| formula | space group | system | functional | remark | isotropic ¹⁷⁷Hf hyperfine coupling a [MHz] | axial ¹⁷⁷Hf hyperfine coupling b (A∥ = a + 2b) [MHz] |
|---|---|---|---|---|---|---|
| HfO2 | Pca21 | La on Hf's site next to Si on Hf's site, charge 0, spin 1/2, about C1 symmetry, nucleus: Hf with 7 O at 2.05 to 2.23 Å, 2.23 Å from the atom with the most spin | DD-PBE0 on HSE06 geometries | a lower, rearranged state exists; the electron may be partly the host's own; the isotropic part lacks core polarization | -16.9 | -0.59 |